{"formula": "cubic BP", "case": "C interstitial, electrically neutral", "xc": "DFT-PBEsol", "remark": "from a small supercell, whose images affect the defect strongly; the force constants are rough", "on-site force constant of C along the softest direction [eV/Å²]": 2.5, "intermediate principal on-site spring constant k_mid of carbon [eV/Å²]": 41.8, "on-site force constant of C along the stiffest direction [eV/Å²]": 45.5}